PBE run on C, free-standing 2D crystal, -0.5% uniaxial strain in its plane, at right angles to a shortest lattice vector (remark: doubtful: the k-mesh, or the interpolation on it, may be too coarse) finished: average nearest-neighbour interatomic distance = 1.415 Å, shortest center-to-vertex distance in the C coordination polyhedron = 1.415 Å, first-shell C bond distance (max.) = 1.425 Å, lateral strain ε_lat (in-plane) = 0.202 %
PBEsol run on monoclinic Pb₃Nb₂SnO₉ [Pm] (remark: doubtful) finished: electron band mass = 1.75 m0
PET-MAD-S 1.6 (machine-learned potential) run on rhombohedral SnSi₉ [R3m] finished: elastic-constant Debye temperature TD = 489.6 K
PW91 run on rhombohedral Nd₂AlGaO₆ [R3̄], +3% biaxial strain in the (0001) plane, other dimensions held finished: total magnetic moment per atom = 0.60 μB per atom